Task: estimate the r²SCAN result for a Ga atom (neighbours O at 1.79, 1.83, 1.88 and 1.89 Å; nearest metal Ga at 3.08 Å; 4.19 Å from the defect) at interstitial H (charge 0; as H on metal; nearest metals Zn at 1.7 Å, Zn at 2.7 Å, Zn at 2.8 Å, Ga at 2.9 Å and Zn at 3.0 Å) in amorphous InGaZnO4 (a-InGaZnO4) (remark: a learned potential made the glass; this form is never the stable one in HSE06).
Answer: s-orbital spin population in the atom's PAW sphere 0.001 electrons, n_p↑ − n_p↓ within the atomic PAW sphere 0.004 electrons and d spin density integrated over the atom's PAW sphere 0.002 electrons

Q: What does r²SCAN give for a Ga atom (neighbours O at 1.86, 1.87, 1.97 and 2.01 Å; H at 1.69 Å; nearest metal Ga at 2.94 Å; 1.69 Å from the defect) at an O vacancy holding one H (charge 0; as H on metal; the missing O was bonded to 3 Ga; nearest metals Ga at 1.6 Å, Ga at 2.0 Å, Ga at 2.1 Å, Ga at 3.3 Å and Ga at 3.4 Å) in amorphous Ga2O3 (a-Ga2O3) (remark: a learned potential made the glass; this form is never the stable one in HSE06)?
A: The s-orbital spin population in the atom's PAW sphere is 0.040 electrons, the n_p↑ − n_p↓ within the atomic PAW sphere is 0.044 electrons and the d spin density integrated over the atom's PAW sphere is 0.008 electrons.